DFT results

| Formula | Space group | Case | Method | Remark | Energy above its best site in the terrace's middle [eV] |
|---|---|---|---|---|---|
| platinum | Fm-3m | atomic S_ads on the (111) face, unreconstructed, with the B step (close-packed, with a triangular microfacet), on the vicinal (332) surface with terraces 12.8 Å wide, one S per 8.3 Å of step, with S in the terrace's middle, in an hcp hollow, bonded to 3 Pt of the terrace | PBEsol | not checked against measurements; on a coarse k-mesh; may be a saddle | 0.18 |